At the r²SCAN+rVV10 level, orthorhombic lithium hydroxide [No. 44] shows a calculated band gap of 5.79 eV.
At the DFT (r2SCAN) level, Ba2LaOsO6 [C2/m] shows a calculated least direct gap of 1.12 eV.